First-principles data

Task: estimate the r2SCAN result for Ti5RuFe4 (P4/mmm, no. 123).
Answer: calculated band gap Eg 0.00 eV

Q: What does PBEsol+D3(BJ) give for Ga2Te5 (Cmc2_1, no. 36) (remark: doubtful: it includes the strain energy of another functional's geometry)?
A: The ΔHf is -0.14 eV/atom.

Task: estimate the LAK result for PtPd2In (P4/mmm, no. 123).
Answer: electronic DOS in a window of about ±0.2 eV centered on the Fermi energy 0.732 states/eV per atom and average electron speed at the Fermi level 3.985 10⁵ m/s

Q: What does r2SCAN+D3(BJ) give for TlGeS3 (P-31m, no. 162)?
A: The atomic volume is 23.3 Å3/atom.

Task: estimate the SOGGA11-X result for Rb3ClBr2 (P-3m1, no. 164) (keeping the Cs3ClBr2 lattice).
Answer: calculated band gap Eg 6.34 eV

Task: estimate the PBEsol result for Li2AuSb (F-43m, no. 216).
Answer: electronic DOS in a window of about ±0.2 eV centered on the Fermi energy 0.084 states/eV per atom

Q: What does GFN1-xTB (tight binding) give for Ge5SiC4 (Imm2) (at 3 GPa)?
A: The electronic DOS in a window of about ±0.2 eV centered on the Fermi energy is 0.197 states/eV per atom.

Q: What does LDA give for Zr2CoNiSi2 (C2/m, no. 12)?
A: The electronic DOS in a window of about ±0.2 eV centered on the Fermi energy is 0.604 states/eV per atom.

Task: estimate the HSE06 result for HgCd3Zn4Te8 (R3m, no. 160) ([0001], [1-100] shear strain component = +3.6%).
Answer: calculated band gap Eg 1.32 eV

Q: What does HSE06 give for Mg3Zr2TaZn3Sn3 (P-1) (P-1 order with 56% unlike pairs) (remark: doubtful: it includes the strain energy of another functional's geometry)?
A: The ΔHf is -0.19 eV/atom.

Q: What does PBEsol give for TiCoNi2 (P4/mmm) (on the lattice of TiNi2Pd)?
A: The calculated band gap Eg is 0.00 eV.

Q: What does HISS give for NbS (P-6m2, no. 187) (under uniaxial strain of +1.5% in the [1-100] direction, other dimensions fixed)?
A: The calculated band gap Eg is 0.00 eV.